{"compound": "bare C54-TiSi2(001)", "system": "HfCl4 adsorbed on a full inhibitor layer of pyridine (bound by pyridine → C5H4N* + H*; 3.8 per nm²), 1.57 nm² cell", "method": "r2SCAN+rVV10", "remark": "the slab has a lower form", "closest approach of the molecule's Hf to any inhibitor C atom [Å]": 2.71, "elevation of the precursor's Hf above the highest non-hydrogen atom of the undisturbed layer [Å]": 0.9, "Bader net charge of the adsorbate [e]": -0.13}